Calculated properties

hydrogen interstitial in a-SnO2, 156-atom cell, configuration 6 by HISS (remark: a learned potential made the glass; the activation energy is too high, to judge by measurements on In-Ga-Zn oxides) → minimax barrier for long-range diffusion starting at the lowest-energy site, charge state +1 1.58 eV
interstitial H in amorphous In-Sn-Zn oxide (In:Sn:Zn = 4:1:1), 150-atom sample no. 3 by HSE06 hybrid DFT (remark: a learned potential made the glass; the activation energy is too high, to judge by measurements on In-Ga-Zn oxides) → minimax barrier for long-range diffusion starting at the lowest-energy site, charge state +1 1.41 eV
hydrogen interstitial (H_i) in amorphous In-Ti oxide with In:Ti = 5:1, 155-atom cell, configuration 2 by r2SCAN meta-GGA (remark: a learned potential made the glass; the activation energy is too high, to judge by measurements on In-Ga-Zn oxides) → minimax barrier for long-range diffusion starting at the lowest-energy site, charge state +1 1.46 eV
interstitial H in amorphous In-W oxide (In:W = 5:1), mean over samples by HSE06 (relaxed in HSE06) (remark: a learned potential made the glass; the activation energy is too high, to judge by measurements on In-Ga-Zn oxides) → minimax barrier for long-range diffusion starting at the lowest-energy site, charge state +1 1.39 eV
hydrogen interstitial (H_i) in amorphous Ga-Zn oxide with Ga:Zn = 1:1, 162-atom cell, configuration 7 by HISS (remark: a learned potential made the glass; the activation energy is too high, to judge by measurements) → minimax barrier for long-range diffusion starting at the lowest-energy site, charge state +1 1.29 eV
hydrogen interstitial (H_i) in amorphous In-Mg oxide with In:Mg = 5:1, 145-atom cell, configuration 5 by r2SCAN meta-GGA (remark: a learned potential made the glass; the activation energy is too high, to judge by measurements on In-Ga-Zn oxides) → minimax barrier for long-range diffusion starting at the lowest-energy site, charge state +1 0.94 eV
amorphous indium silicon zinc oxide (In:Si:Zn = 3:1:2 in atomic ratio) with interstitial hydrogen, 145-atom cell, configuration 5 by HSE06 hybrid DFT (remark: a learned potential made the glass; the activation energy is too high, to judge by measurements on In-Ga-Zn oxides) → minimax barrier for long-range diffusion starting at the lowest-energy site, charge state +1 1.30 eV
amorphous indium gallium zinc oxide (In:Ga:Zn = 2:2:1 in atomic ratio) with interstitial hydrogen, 168-atom cell, configuration 7 by DD-PBE0 (remark: a learned potential made the glass; the activation energy is too high, to judge by measurements) → minimax barrier for long-range diffusion starting at the lowest-energy site, charge state +1 1.14 eV